DFT results

With HSE06 on r2SCAN+rVV10 geometries, we obtain for polar orthorhombic HfO2 (space group 29) with cation-site Sr at 6.25% and compensating O vacancies on 3.12% of the O sublattice (polar-phase (111) in-plane lattice, ε_∥ = -2%, this phase in its lowest-energy epitaxial orientation, single quasirandom Hf30Sr2O62 supercell) (remark: not checked against measurements) an energy difference from the polar Pca2_1 film, E − E_film(Pca2_1) of 0.0 meV per formula unit.
With DFT-r2SCAN, we obtain for antipolar orthorhombic (Pbca) Hf0.5Zr0.5O2 with Sn on 6.25% of the cation sites (clamped to the polar phase's (001) plane at 0% biaxial strain, in its own lowest orientation, one quasi-random Hf15Zr15Sn2O64 cell) (remark: not checked against measurements) an energy difference from the polar Pca2_1 film, E − E_film(Pca2_1) of -8.5 meV per formula unit.
Calculations on the non-polar Pbcn phase of HfO2 with 6.25% of the cations replaced by Y and 6.25% by Ta (polar-phase (001) in-plane lattice, ε_∥ = -2%, this phase in its lowest-energy epitaxial orientation, single quasirandom Hf28Y2Ta2O64 supercell) with r2SCAN+rVV10 (remark: not checked against measurements) yield an energy difference from the polar Pca2_1 film, E − E_film(Pca2_1) of 25.5 meV per formula unit.
Calculations on La-doped m-ZrO2 (P21/c), 6.25 cat% La, with 1.56% compensating O vacancies (polar-phase (111) in-plane lattice, ε_∥ = +1%, this phase in its lowest-energy epitaxial orientation, single quasirandom Zr30La2O63 supercell) with HSE06 on r2SCAN+rVV10 geometries (remark: not checked against measurements) yield an energy difference from the polar Pca2_1 film, E − E_film(Pca2_1) of 30.7 meV per formula unit.
Calculations on polar orthorhombic Hf0.5Zr0.5O2 (space group 29) with cation-site Mg at 6.25% and compensating O vacancies on 3.12% of the O sublattice (polar-phase (001) in-plane lattice, ε_∥ = -2%, this phase in its lowest-energy epitaxial orientation, single quasirandom Hf15Zr15Mg2O62 supercell) with DFT (LDA) (remark: not checked against measurements) yield an energy difference from the polar Pca2_1 film, E − E_film(Pca2_1) of -24.9 meV per formula unit.
Calculations on N-substituted o-Hf0.5Zr0.5O2 (Pca2₁, polar) with N on 3.12% of anion sites and compensating vacancies on 1.56% of O sites (polar-phase (001) in-plane lattice, ε_∥ = -2%, this phase in its lowest-energy epitaxial orientation, single quasirandom Hf16Zr16O61N2 supercell) with HSE06 on r2SCAN+rVV10 geometries (remark: not checked against measurements) yield an energy difference from the polar Pca2_1 film, E − E_film(Pca2_1) of -29.1 meV per formula unit.
Calculations on lanthanum and tantalum co-doped Hf0.5Zr0.5O2, antipolar orthorhombic phase (Pbca), at 6.25% and 6.25% of cation sites, respectively (polar-phase (001) in-plane lattice, ε_∥ = 0%, this phase in its lowest-energy epitaxial orientation, single quasirandom Hf14Zr14La2Ta2O64 supercell) with HSE06 on r2SCAN+rVV10 geometries (remark: not checked against measurements) yield an energy difference from the polar Pca2_1 film, E − E_film(Pca2_1) of -7.0 meV per formula unit.
With r2SCAN+rVV10, we obtain for Gd-doped antipolar orthorhombic Pbca Hf0.5Zr0.5O2 with 12.5% Gd on the cation sites and 3.12% charge-compensating O vacancies on the O sites (polar-phase (001) in-plane lattice, ε_∥ = 0%, this phase in its lowest-energy epitaxial orientation, single quasirandom Hf14Zr14Gd4O62 supercell) (remark: not checked against measurements) an energy difference from the polar Pca2_1 film, E − E_film(Pca2_1) of -0.9 meV per formula unit.
Calculations on vacancy-compensated N-doped HfO2 in the antipolar Pbca phase (anion sites 3.12% N, O sites 1.56% vacant) (Hf32O61N2 cell, energetically most favorable orientation of this phase when held to the polar phase's (111) plane at 0% equibiaxial strain) with HSE06 on r2SCAN+rVV10 geometries (remark: not checked against measurements) yield an energy difference from the polar Pca2_1 film, E − E_film(Pca2_1) of -11.1 meV per formula unit.
With DFT (LDA), we obtain for Zn-doped m-Hf0.5Zr0.5O2 (P21/c), 3.12 cat% Zn, with 1.56% compensating O vacancies (polar-phase (001) in-plane lattice, ε_∥ = +2%, this phase in its lowest-energy epitaxial orientation, single quasirandom Zr16Hf15ZnO63 supercell) (remark: not checked against measurements) an energy difference from the polar Pca2_1 film, E − E_film(Pca2_1) of -74.2 meV per formula unit.
With DFT (LDA), we obtain for polar orthorhombic HfO2 (space group 29) with cation-site Sc at 12.5% and compensating O vacancies on 3.12% of the O sublattice (polar-phase (001) in-plane lattice, ε_∥ = -2%, this phase in its lowest-energy epitaxial orientation, single quasirandom Hf28Sc4O62 supercell) (remark: not checked against measurements) an energy difference from the polar Pca2_1 film, E − E_film(Pca2_1) of -24.8 meV per formula unit.
With DFT (LDA), we obtain for Al/Nb co-substituted HfO2 (monoclinic, P21/c) with cation fractions of 6.25% and 6.25%, respectively (polar-phase (001) in-plane lattice, ε_∥ = -2%, this phase in its lowest-energy epitaxial orientation, single quasirandom Hf28Al2Nb2O64 supercell) (remark: not checked against measurements) an energy difference from the polar Pca2_1 film, E − E_film(Pca2_1) of -45.4 meV per formula unit.
With DFT (LDA), we obtain for polar orthorhombic (Pca21) ZrO2 with Er on 6.25% of the cation sites and compensating vacancies on 1.56% of the O sites (clamped to the polar phase's (111) plane at +2% biaxial strain, in its own lowest orientation, one quasi-random Zr30Er2O63 cell) (remark: not checked against measurements) an energy difference from the polar Pca2_1 film, E − E_film(Pca2_1) of 0.0 meV per formula unit.
With DFT (LDA), we obtain for Sr-doped m-Hf0.5Zr0.5O2 (P21/c), 3.12 cat% Sr, with 1.56% compensating O vacancies (polar-phase (001) in-plane lattice, ε_∥ = -3%, this phase in its lowest-energy epitaxial orientation, single quasirandom Zr16Hf15SrO63 supercell) (remark: not checked against measurements) an energy difference from the polar Pca2_1 film, E − E_film(Pca2_1) of -16.6 meV per formula unit.
With DFT-PBEsol, we obtain for monoclinic (P21/c) ZrO2 with Y on 12.5% of the cation sites and compensating vacancies on 3.12% of the O sites (clamped to the polar phase's (001) plane at -2% biaxial strain, in its own lowest orientation, one quasi-random Zr28Y4O62 cell) (remark: not checked against measurements; a more distorted form of the stress-free polar phase is lower) an energy difference from the polar Pca2_1 film, E − E_film(Pca2_1) of -29.6 meV per formula unit.
Calculations on tetragonal (P42/nmc) HfO2 with Y on 12.5% of the cation sites and compensating vacancies on 3.12% of the O sites (clamped to the polar phase's (111) plane at +2% biaxial strain, in its own lowest orientation, one quasi-random Hf28Y4O62 cell) with HSE06 on r2SCAN+rVV10 geometries (remark: the same calculation in r2SCAN+rVV10 missed its lab check; the tetragonal cell is distorted, and is tetragonal only on average) yield an energy difference from the polar Pca2_1 film, E − E_film(Pca2_1) of -8.1 meV per formula unit.